r2SCAN gives Ta$_{3}$Co$_{5}$ [Cmmm] (-2.4% uniaxial strain along [010]) a unit-cell parameter a of 6.944 angstrom, a unit-cell edge length b of 7.608 angstrom, a c of 3.882 angstrom, a density ρ of 13.56 g/cc, an average nearest-neighbor distance ⟨d$_{NN}$⟩ of 2.513 angstrom and a shortest center-to-vertex distance in the Co coordination polyhedron of 2.488 angstrom.
PBEsol predicts that VFe [Imma] has a polycrystalline Poisson's ratio ν (Hill average) of 0.309, a polycrystalline P-wave velocity of 6.275 km s⁻¹, a polycrystalline shear wave velocity of 3.299 km s⁻¹ and a Debye temperature Θ$_{D}$ from the average sound velocity of 487.5 K.
EAM (force field) predicts that Ti2Fe [I4/mmm] (remark: doubtful: it relaxed to a cell whose proportions differ from the given one's by over 8%) has a wavenumber of the lowest-lying optical phonon at the Brillouin zone centre (negative if imaginary) of 212.5 1/cm.
SevenNet-0 (machine-learned potential) gives Ti3Co5Al2 [P4/mmm] a volume per atom of 12.7 Å³ per atom.
r2SCAN+rVV10 gives CoMn$_{3}$ [P4/nmm] (remark: doubtful: it includes the strain energy of another functional's geometry) a formation energy per atom of 0.26 eV/atom.
r2SCAN gives Hg$_{3}$Sn$_{3}$Se$_{4}$Te$_{2}$ [C2/m] a unit-cell parameter a of 13.19 angstrom, a unit-cell edge length b of 6.067 angstrom, a c of 8.463 angstrom, a density ρ of 7.831 g/cc, an average nearest-neighbor distance ⟨d$_{NN}$⟩ of 2.912 angstrom and a ∠(a, c) of the conventional cell of 106.8 degrees.
MACE-MPA-0 (machine-learned potential) gives Hf$_{5}$C$_{4}$P [Immm] a volume per atom of 13.5 Å³ per atom.
PBEsol predicts that Cd5Zn2Se7 [R3m] (+1.5% biaxial strain in the (0001) plane, other dimensions held) has an effective mass of electrons of 0.05 m_0.